Computed values

Within r2SCAN+D4, ClH2O (space group Cm) is found to have a formation energy per atom of -0.77 eV per atom.

In experiments on PdF2 (phase not stated), the formation enthalpy is -468.6 kJ/mol (298.15 K). palladium difluoride (PdF2) (space group Pbca) was studied in HSE06 hybrid DFT, where its formation energy per atom equals -1.35 eV per atom.